Calculated properties

CsSbF4 [C2], Cl substituting for F (1-fold site), 1 in 16 by HSE06 -> calculated largest eigenvalue gap in the neighborhood of the Fermi level 5.519 eV, calculated gap between the highest occupied and lowest unoccupied levels 5.519 eV